Calculated properties

When YbMgC₂O₆ (R3̄, no. 148) (compare: mixture) is calculated with RPBE, the RPBE band gap is 0.75 eV.
When AlTc₂Si₂ (I4/mmm, no. 139) (compare: mixture) is calculated with RPBE, the RPBE band gap is 0.00 eV.
When Li4MoO5 (P-1) (compare: structure) is calculated with RPBE, the RPBE band gap is 2.79 eV.
When Heusler InPd₂Y (compare: structure) is calculated with RPBE, the RPBE band gap is 0.00 eV.